r2SCAN+DMFT at 600 K with a fixed double counting run on FeIr3 in Pm-3m (remark: with mostly assumed scattering) finished: thermoelectric power factor S²σ of the paramagnetic phase at 600 K from DMFT = 0.1 μW/(cm K²), κel (DMFT, PM phase, T = 600 K) = 121.6 W/mK
r2SCAN+DMFT at 600 K with a fixed double counting run on ScNi in #221 (remark: with mostly assumed scattering) finished: thermoelectric power factor S²σ of the paramagnetic phase at 600 K from DMFT = 0.0 μW/(cm K²), κel (DMFT, PM phase, T = 600 K) = 82.9 W/mK
r2SCAN+DMFT at 600 K with a fixed double counting run on DyFe4B in #191 finished: thermoelectric power factor S²σ of the paramagnetic phase at 600 K from DMFT = 0.0 μW/(cm K²)
r2SCAN+DMFT at 600 K with a fixed double counting run on MnCo4Ga5 in P4/mmm (remark: sensitive to the assumed scattering) finished: thermoelectric power factor S²σ of the paramagnetic phase at 600 K from DMFT = 8.0 μW/(cm K²)